Computed values

r²SCAN+rVV10 predicts that CsRh$_2$P$_2$ (space group I4/mmm, tetragonal) has a mass per unit volume of 6.09 g/cc, an energy relative to the most stable decomposition products of -110 meV atom⁻¹, a cohesive energy (E$_{coh}$) of 4.77 eV atom⁻¹ and a N(E$_F$) of 0.26 per eV per atom.
PBEsol gives Ra$_2$IrH$_4$ (space group I4/mmm, tetragonal) a mass per unit volume of 8.23 g/cc and a N(E$_F$) of 0.27 per eV per atom.
r²SCAN+rVV10 gives Sr$_2$Zn$_2$I (space group R$\bar{3}$m, rhombohedral) a computed bandgap energy of 0.0 eV.
at 0 K, r²SCAN predicts that CsBe$_2$(BO$_3$)F$_2$ (space group R32, rhombohedral) has a largest clamped electro-optic coefficient of 0.42 pm/V, a clamped Pockels figure of merit n³r maximised over direction of 1.5 pm/V and a maximum ratio of clamped n³r to the dielectric constant in the field direction of 0.29 pm/V.
HSE06 predicts that γ-CuI has a computed direct band gap of 2.60 eV, a mass per unit volume of 5.59 g/cc and an energy relative to the most stable decomposition products of -74 meV atom⁻¹. When it is measured, the band gap is 2.95 eV (298 K) and the density is 5.68 g/cm³ (marshite, cubic, specific gravity).
r²SCAN+rVV10 predicts that CsInO (space group R3m) has a net magnetic moment μ of 0.0 μ_B/atom.
r²SCAN predicts that CsF$_3$ (space group I4/mcm, tetragonal) has a cell volume per atom of 21 Å3/atom.
r²SCAN+rVV10 predicts that KYBeSe$_3$ (space group Cmcm, orthorhombic) has a heat of formation of -1.6 eV atom⁻¹.
r²SCAN gives RhHg$_2$ (space group P4/mmm, tetragonal) a mass per unit volume of 13.14 g/cc, an energy relative to the most stable decomposition products of 9 meV atom⁻¹, a cohesive energy (E$_{coh}$) of 2.18 eV atom⁻¹ and a N(E$_F$) of 0.31 per eV per atom.
r²SCAN gives Ta3GaB4 (space group Pmmm) a net magnetic moment μ of 0.0 μ_B/atom.
r²SCAN gives RbHS (space group P4/nmm, tetragonal) a heat of formation of -0.9 eV atom⁻¹. In experiments on RbHS (R-3m), the formation enthalpy is -62.4 kcal/mol (298 K).
evGW0 from r²SCAN predicts that Hg2O (space group C2/c) has a lowest direct quasiparticle bandgap at the evGW₀ level of 1.94 eV.